Computed values

Formula  Space group  Theory  Remark  net spin moment [μB per atom]
LuTiSi  P4/nmm, tetragonal  PBEsol  -  0.00
Eu<sub>2</sub>MoO<sub>6</sub>  C2/c, monoclinic  r2SCAN  -  1.33
PmTa<sub>25</sub>C<sub>26</sub>  R-3, rhombohedral  r2SCAN  4f moments left out  0.00
Ge<sub>6</sub>Si<sub>11</sub>  R-3m, rhombohedral  HSE06  -  0.00
zincochromite (zinc chromite)  -  r2SCAN  -  0.00
Ga<sub>4</sub>Se<sub>3</sub>S  P3m1, trigonal  HSE06  -  0.00
MnFe  Pm-3m, cubic  r2SCAN  -  0.00
Cu<sub>3</sub>Be<sub>2</sub>B<sub>3</sub>Te<sub>8</sub>  P222<sub>1</sub>, orthorhombic  r2SCAN+rVV10  -  0.00